Crystal  Case  Method  Remark  Result
a-HfO2/a-InGa3Zn2O8 stack  In atom (bonded to 4 O at 2.02 to 2.10 Å; 3.0 Å from the defect's centre; 5.4 Å into the amorphous InGa3Zn2O8 from the interface) at an O vacancy with added 2 H (charge +2; 5.9 Å into the amorphous InGa3Zn2O8 from the interface) in a stack  HSE06 ΔSCF  atoms' shifts narrowly missed their lab check; one small model of the interface; includes a wider rearrangement of the stack; atoms move off their sites; the passivant doesn't stay bonded at the defect  In 3d core-level shift with respect to the mean binding energy in the interior of a-InGa3Zn2O8 without the defect 0.53 eV
amorphous mixed oxide of indium, gallium and zinc in the atomic proportions 1:3:2  In atom (with a share of the trapped electrons; neighbours O at 2.13, 2.16, 2.20 and 2.43 Å; nearest metal Zn at 2.80 Å; 2.62 Å from the defect) at interstitial H (charge -1; as a hydroxyl; nearest metals Zn at 2.3 Å, Zn at 2.4 Å, Ga at 2.6 Å, In at 2.6 Å and In at 3.0 Å)  r2SCAN ΔSCF  not checked against measurements; a learned potential made the glass; metals trap two of the electrons, and in HSE06 such forms are almost never as stable as charge +1; without the cell's charged background, about 0.2 eV higher per unit of positive charge  In 3d chemical shift in binding energy, referenced to the average of all In sites in the defect-free film -0.37 eV
amorphous In-Ga oxide (In:Ga = 3:1)  In atom (with a share of the trapped electrons; neighbours O at 2.13, 2.16, 2.22 and 2.23 Å; nearest metal Ga at 2.68 Å; 1.6 Å from the defect) at an O vacancy (charge 0; the missing O was bonded to 2 In and 1 Ga; nearest metals In at 1.6 Å, Ga at 1.6 Å, In at 2.3 Å, In at 3.2 Å and Ga at 3.5 Å)  HSE06 ΔSCF on r2SCAN geometries  not checked against measurements; a learned potential made the glass  In 3d chemical shift in binding energy, referenced to the average of all In sites in the defect-free film 0.15 eV
amorphous mixed oxide of indium, gallium and zinc in the atomic proportions 3:2:1  In atom (with a share of the trapped electrons; neighbours O at 2.09, 2.10, 2.22 and 2.22 Å; nearest metal Ga at 2.70 Å; 3.15 Å from the defect) at interstitial H (charge -1; as a hydroxyl; nearest metals Ga at 2.3 Å, In at 2.3 Å, In at 2.6 Å, In at 2.9 Å and Ga at 2.9 Å)  HSE06 ΔSCF on r2SCAN geometries  not checked against measurements; a learned potential made the glass; it may ionize in a larger cell; metals trap two of the electrons, and in HSE06 such forms are almost never as stable as charge +1; without the cell's charged background, about 0.2 eV higher per unit of positive charge  In 3d chemical shift in binding energy, referenced to the average of all In sites in the defect-free film -0.79 eV
amorphous In-Zn oxide (In:Zn = 5:1)  In atom (with a share of the trapped electrons; neighbours O at 2.19, 2.24, 2.40 and 2.50 Å; nearest metal Zn at 2.62 Å; 1.8 Å from the defect) at an O vacancy with one H 2.8 Å away (charge -1; as H on metal; the missing O was bonded to 2 In and 1 Zn; the metals nearest to the vacant site are In at 1.8 Å, Zn at 1.9 Å, In at 2.5 Å, Zn at 2.7 Å and In at 3.6 Å)  r2SCAN ΔSCF  not checked against measurements; a learned potential made the glass; it may ionize in a larger cell; metals trap two of the electrons, and in HSE06 such forms are almost never as stable as charge +1; without the cell's charged background, about 0.2 eV higher per unit of positive charge  In 3d chemical shift in binding energy, referenced to the average of all In sites in the defect-free film -0.57 eV
SiO2 on InGaZnO4 (both amorphous, model 2)  In atom (bonded to 1 H at 1.91 Å and 5 O at 2.08 to 2.37 Å; bonded to the added H; 2.6 Å into the amorphous InGaZnO4 from the interface) at an O vacancy with added H (charge +1; 1.0 Å into the amorphous InGaZnO4 from the interface) in a stack  r2SCAN ΔSCF on HSE06 geometries  atoms' shifts narrowly missed their lab check; one small model of the interface; includes a wider rearrangement of the stack  In 3d core-level shift with respect to the mean binding energy in the interior of a-InGaZnO4 without the defect 0.45 eV
a-HfO2/a-In2O3 stack  In atom (bonded to 5 O at 2.08 to 2.19 Å; 2.3 Å from the defect's centre; 1.3 Å into the amorphous In2O3 from the interface) at an O vacancy (charge +2; 2.6 Å into the amorphous In2O3 from the interface) in a stack  r2SCAN ΔSCF on HSE06 geometries  atoms' shifts narrowly missed their lab check; one small model of the interface; includes a wider rearrangement of the stack  In 3d core-level shift with respect to the mean binding energy in the interior of a-In2O3 without the defect 0.40 eV
amorphous ternary oxide containing indium and gallium in a mole ratio of 1 to 2  In atom (with a share of the trapped electrons; neighbours O at 2.15, 2.21, 2.28 and 2.63 Å; nearest metal In at 2.77 Å; 3.51 Å from the defect) at interstitial H (charge -1; as a hydroxyl; nearest metals Ga at 2.4 Å, Ga at 2.4 Å, Ga at 2.5 Å, Ga at 2.7 Å and In at 2.9 Å)  HSE06 ΔSCF on r2SCAN geometries  not checked against measurements; a learned potential made the glass; metals trap two of the electrons, and in HSE06 such forms are almost never as stable as charge +1; includes a lasting rearrangement of the glass; without the cell's charged background, about 0.2 eV higher per unit of positive charge  In 3d chemical shift in binding energy, referenced to the average of all In sites in the defect-free film -0.39 eV
indium(III) phosphide  lithium dopant on an indium site, charge -2, atom: In with 4 P at 2.52 to 2.58 Å, 4.1 Å from the defect  HSE06 ΔSCF on r2SCAN geometries  such values missed their lab check, which had only other elements; one k-point can split like atoms by about 0.3 eV  EB(In 3d) − EB(In 3d, perfect crystal) -0.59 eV
a-HfO2/a-InGaZn4O7 stack  In atom (bonded to 4 O at 2.02 to 2.11 Å; 2.4 Å from the defect's centre; 3.8 Å into the amorphous InGaZn4O7 from the interface) at an O vacancy (charge +2; 5.5 Å into the amorphous InGaZn4O7 from the interface) in a stack  r2SCAN ΔSCF on HSE06 geometries  atoms' shifts narrowly missed their lab check; one small model of the interface; includes a wider rearrangement of the stack  EB(In 3d, with defect) − EB(In 3d, same atom without defect) 0.52 eV
amorphous mixed oxide of indium, gallium and zinc in the atomic proportions 10:1:1  In atom (with a share of the trapped electrons; neighbours O at 2.09, 2.12, 2.12 and 2.20 Å; nearest metal Ga at 2.81 Å; 2.05 Å from the defect) at an O vacancy with one H 2.5 Å away (charge -1; as H on metal; the missing O was bonded to 3 In and 1 Ga; the metals nearest to the vacant site are Ga at 1.6 Å, In at 2.1 Å, In at 2.2 Å, In at 2.4 Å and In at 3.6 Å)  r2SCAN ΔSCF  not checked against measurements; a learned potential made the glass; the structure isn't a minimum in HSE06; metals trap two of the electrons, and in HSE06 such forms are almost never as stable as charge +1; without the cell's charged background, about 0.2 eV higher per unit of positive charge  In 3d chemical shift in binding energy, referenced to the average of all In sites in the defect-free film -0.16 eV
amorphous mixed oxide of indium, gallium and zinc in the atomic proportions 2:3:1  In atom (with a share of the trapped electrons; neighbours O at 2.14, 2.15, 2.18 and 2.19 Å; nearest metal Ga at 2.68 Å; 1.75 Å from the defect) at an O vacancy (charge 0; the missing O was bonded to 1 In and 2 Ga; nearest metals Ga at 1.6 Å, In at 1.7 Å, Ga at 2.2 Å, Zn at 2.9 Å and In at 3.1 Å)  r2SCAN ΔSCF  not checked against measurements; a learned potential made the glass  In 3d chemical shift in binding energy, referenced to the average of all In sites in the defect-free film -0.22 eV